DFT results

Within r2SCAN+rVV10, KNO3-IV is found to have a calculated electronic band gap of 3.35 eV.
Within HSE06@PBE, CaF2 in Pnma is found to have a calculated electronic band gap of 10.08 eV. As measured, CaF2 (Fm-3m) has a band gap of 12.0 eV (298 K).
Within vdW-DF-cx, orthorhombic GeS in Pnma is found to have a calculated electronic band gap of 1.24 eV. Experimentally, GeS (Pnma) has a band gap of 1.6 eV.
Within DFT (LDA), the (111) surface plane of cuprite Cu2O (5.0 Å film) is found to have a calculated electronic band gap of 0.75 eV. As measured, bulk Cu2O (Pn-3m) has a band gap of 2.2 eV (direct).